Formula; Case; Functional; Remark; Result
amorphous Si3N4 with 4.3 NH2 and 4.3 NH per nm²; "reaction N-H* + HfCp(OMe)3 → N-Hf(C5H5)(OMe)2* + MeOH (HfCp(OMe)3 = (cyclopentadienyl)trimethoxohafnium) at a full inhibitor layer of acetylacetone (enol) (bound by Hacac + NH2* → C5H7O2* + NH3; 3.4 per nm²), 1.16 nm² cell, gas at 10 Pa"; transition-state theory on ωB97M-V//r²SCAN+rVV10; "not checked against measurements; from a constrained structure, not a true saddle; its edge-sharing tetrahedra may be unusually reactive; one patch of a glass that a learned potential made; the final products' energy is unknown; the slab has a lower form; with estimated vibrations"; "base-10 logarithm of the per-site net rate in s⁻¹ at 150 °C, assuming no competing reactions -47.0; base-10 logarithm of the per-site net rate in s⁻¹ at 250 °C, assuming no competing reactions -39.1; base-10 logarithm of the per-site net rate in s⁻¹ at 350 °C, assuming no competing reactions -33.7"
amorphous SiO2 film surface with an areal OH density of 4.1/nm²; "reaction O-H* + MoOF4 → O-MoOF3* + HF at a full inhibitor layer of (dimethylamino)trimethylsilane (bound by SiMe3(NMe2) + H* → SiC3H9* + C2H7N; 2.8 per nm²), 10 Pa gas pressure, 1.45 nm² cell"; transition-state theory on optB88-vdW//r²SCAN+rVV10; "not checked against measurements; an unconfirmed saddle; one patch of a glass that a learned potential made; the slab has a lower form; with estimated vibrations"; "base-10 logarithm of the per-site net rate in s⁻¹ at 250 °C, assuming no competing reactions -10.2; base-10 logarithm of the per-site net rate in s⁻¹ at 400 °C, assuming no competing reactions -8.2; base-10 logarithm of the per-site net rate in s⁻¹ at 550 °C, assuming no competing reactions -6.9"
bare Ru(0001); "reaction Hf(NMe2)4 → Hf(NMe2)3* + NMe2* (Hf(NMe2)4 = tetrakis(dimethylamido)hafnium) at a full inhibitor layer of chlorotrimethylsilane (bound by SiMe3Cl → SiC3H8Cl* + ½ H2; 1.9 per nm²), 1.57 nm² cell, gas at 10 Pa"; transition-state theory on rev-vdW-DF2//r²SCAN+rVV10; "not checked against measurements; an unconfirmed saddle; other bonds change too; the inhibitors move aside, over an unknown barrier; the product can fall back, so it assumes a further step that takes 1 s; with estimated vibrations"; "base-10 logarithm of the per-site net rate in s⁻¹ at 150 °C, assuming no competing reactions 2.0; base-10 logarithm of the per-site net rate in s⁻¹ at 250 °C, assuming no competing reactions -2.2; base-10 logarithm of the per-site net rate in s⁻¹ at 350 °C, assuming no competing reactions -5.0"
bare W(110); "reaction Hf(NMe2)4 → Hf(NMe2)3* + NMe2* (Hf(NMe2)4 = tetrakis(dimethylamido)hafnium) at a full inhibitor layer of ethanethiol (bound by EtSH → C2H5S* + ½ H2; 6.1 per nm²), less one molecule per cell,, 1.48 nm² cell, gas at 10 Pa"; transition-state theory on r²SCAN+rVV10; "not checked against measurements; an unconfirmed saddle; the product can fall back, so it assumes a further step that takes 1 s; with estimated vibrations"; "base-10 logarithm of the per-site net rate in s⁻¹ at 150 °C, assuming no competing reactions -25.5; base-10 logarithm of the per-site net rate in s⁻¹ at 250 °C, assuming no competing reactions -24.4; base-10 logarithm of the per-site net rate in s⁻¹ at 350 °C, assuming no competing reactions -23.6"
amorphous HfO2 film surface with an areal OH density of 6.7/nm²; "reaction O-[C5H13O2Si]* + HfCp2Me2 → O-Hf(C5H5)2Me* + [C5H13O2Si]Me* (HfCp2Me2 = bis(cyclopentadienyl)dimethylhafnium) at a full inhibitor layer of trimethoxy(propyl)silane (bound by Si(nPr)(OMe)3 + H* → SiC5H13O2* + CH4O; 2.5 per nm²), less one molecule per cell,, 10 Pa gas pressure, 1.19 nm² cell"; transition-state theory on rev-vdW-DF2//r²SCAN+rVV10; "not checked against measurements; an unconfirmed saddle; one patch of a glass that a learned potential made; the product can fall back, so it assumes a further step that takes 1 s; with estimated vibrations"; "base-10 logarithm of the per-site net rate in s⁻¹ at 150 °C, assuming no competing reactions -19.3; base-10 logarithm of the per-site net rate in s⁻¹ at 250 °C, assuming no competing reactions -16.1; base-10 logarithm of the per-site net rate in s⁻¹ at 350 °C, assuming no competing reactions -14.9"
pristine Cu(111); "reaction [C5H3N]H* + RuO4 → [C5H3N]ORuO2(OH)* at a full inhibitor layer of pyridine (bound by pyridine → C5H4N* + ½ H2; 4.7 per nm²), 10 Pa gas pressure, 1.48 nm² cell"; transition-state theory on optB88-vdW//r²SCAN+rVV10; "not checked against measurements; with estimated vibrations"; "base-10 logarithm of the per-site net rate in s⁻¹ at 150 °C, assuming no competing reactions -0.2; base-10 logarithm of the per-site net rate in s⁻¹ at 250 °C, assuming no competing reactions 1.9; base-10 logarithm of the per-site net rate in s⁻¹ at 350 °C, assuming no competing reactions 1.8"
amorphous Al2O3 film surface with an areal OH density of 7.2/nm²; "reaction O-H* + MoCl5 → O-MoCl4* + HCl at a full inhibitor layer of methanesulfonic acid (bound by MeSO3H + OH* → CH3SO3* + H2O; 3.6 per nm²), less one molecule per cell,, 10 Pa gas pressure, 1.11 nm² cell"; transition-state theory on HSE06-D3(BJ)//r²SCAN+rVV10; "not checked against measurements; one patch of a glass that a learned potential made; the slab has a lower form; with estimated vibrations"; "base-10 logarithm of the per-site net rate in s⁻¹ at 250 °C, assuming no competing reactions 3.0; base-10 logarithm of the per-site net rate in s⁻¹ at 400 °C, assuming no competing reactions 2.3; base-10 logarithm of the per-site net rate in s⁻¹ at 550 °C, assuming no competing reactions 1.8"
clean TiN (100) facet; "reaction [C2H2N3]* + MoO2Cl2 → Cl* + [C2H2N3]MoO2Cl* at a full inhibitor layer of 1,2,4-triazole (bound by triazole → C2H2N3* + ½ H2; 5.6 per nm²), 10 Pa gas pressure, 1.78 nm² cell"; transition-state theory on rev-vdW-DF2//r²SCAN+rVV10; "not checked against measurements; from a constrained structure, not a true saddle; its electronic state is in doubt; the final products' energy is unknown; with estimated vibrations"; "base-10 logarithm of the per-site net rate in s⁻¹ at 250 °C, assuming no competing reactions -39.9; base-10 logarithm of the per-site net rate in s⁻¹ at 400 °C, assuming no competing reactions -31.4; base-10 logarithm of the per-site net rate in s⁻¹ at 550 °C, assuming no competing reactions -26.0"
bare Mo(110); "reaction [C4H9O3P]H* + MoCl5 → [C4H9O3P]MoCl4* + HCl at a full inhibitor layer of butylphosphonic acid (bound by BuPO3H2 → PC4H10O3* + ½ H2; 5.9 per nm²), less one molecule per cell,, 1.54 nm² cell, gas at 10 Pa"; transition-state theory on r²SCAN+rVV10; "not checked against measurements; each molecule is taken to wait as the bound ion; from a constrained structure, not a true saddle; the adsorbed precursor is ionized, so this holds only at about one per cell; the reference layer relaxed to a lower form; with estimated vibrations"; "base-10 logarithm of the per-site net rate in s⁻¹ at 250 °C, assuming no competing reactions -12.1; base-10 logarithm of the per-site net rate in s⁻¹ at 400 °C, assuming no competing reactions -6.8; base-10 logarithm of the per-site net rate in s⁻¹ at 550 °C, assuming no competing reactions -3.4"